Simulation summary

A Sn atom occupying a Sb lattice site in titanium cobalt antimonide [R3m] (under -2% of biaxial strain in the (111) plane (on the ordered crystal's own axes), 1 in 8) was studied in GGA-PBEsol, where its lattice parameter along the a axis equals 4.031 Å, its unit-cell edge length c equals 10.31 Å, its avg. dopant–NN distance (4 neighbors) equals 2.530 Å and its per-atom volume change ΔV/V0 equals 0.519 %.
Within GGA-PBEsol, Al3Cu2 [Immm] is found to have a lattice parameter along the a axis of 2.732 Å, a unit cell dimension b of 3.624 Å, a unit-cell edge length c of 13.96 Å, a theoretical density of 5.000 g/cm³, a mean nearest-neighbour distance of 2.631 Å and a minimum nearest-neighbour distance of 2.623 Å.
Within r²SCAN, ordered Ge0.5Si0.5O2 [Cmmm] is found to have a lattice parameter along the a axis of 6.048 Å, a unit cell dimension b of 6.113 Å, a unit-cell edge length c of 2.776 Å, a theoretical density of 5.331 g/cm³, a mean nearest-neighbour distance of 1.804 Å and a minimum nearest-neighbour distance of 1.794 Å.
AlInGa2Sb4 [Pm] was studied in GGA-PBE, where its lattice parameter along the a axis equals 6.314 Å, its unit cell dimension b equals 4.469 Å, its unit-cell edge length c equals 8.966 Å and its lattice angle β of the conventional cell equals 90.03 deg.
Within GGA-PBEsol, an Ir atom occupying a Ru lattice site in RuVTiC [P-3m1] (12.5% Ir) is found to have a lattice parameter along the a axis of 2.886 Å, a unit-cell edge length c of 12.97 Å, an avg. dopant–NN distance (12 neighbors) of 2.773 Å and a per-atom volume change ΔV/V0 of 0.125 %.
An Ag atom occupying a Cu lattice site (site 1 of 7) in Hg3Cu7HfCa [Pm] (14.3% Ag) was studied in GGA-PBEsol, where its lattice parameter along the a axis equals 5.125 Å, its unit cell dimension b equals 4.120 Å, its unit-cell edge length c equals 9.663 Å, its avg. dopant–NN distance (10 neighbors) equals 2.780 Å and its per-atom volume change ΔV/V0 equals 3.445 %.
Within GGA-PBEsol, ordered Zr0.5Ti0.5 [P-3m1] is found to have a lattice parameter along the a axis of 3.038 Å, a unit-cell edge length c of 9.793 Å, a theoretical density of 5.902 g/cm³, a mean nearest-neighbour distance of 2.906 Å and a minimum nearest-neighbour distance of 2.803 Å.
A Ti atom occupying a Sc lattice site in double perovskite NbScBa2O6 (1 in 4) was studied in r²SCAN, where its lattice parameter along the a axis equals 8.210 Å, its avg. dopant–NN distance (6 neighbors) equals 2.043 Å and its per-atom volume change ΔV/V0 equals -1.248 %.